DFT results

With r2SCAN+D3(BJ), we obtain for a Ga-on-Nb substitution (Ga_Nb) (site 1 of 2) in Nb2WMoS8 in Pmm2, no. 25 (1 in 8) a lattice constant a of 3.251 Å, a lattice constant b of 12.20 Å, a lattice constant c of 5.661 Å, a mean distance from the doped site to its 6 nearest neighbours of 2.490 Å and a change in volume per atom of 0.135 %. Calculations on the (010) facet of SiO2 (silica) in Pna21, no. 33 (14.1 Å film) with PBE yield an electron affinity of 4.18 eV. Experiment gives SiO2 (amorphous) an electron affinity of 0.9 eV (300 K, approximate).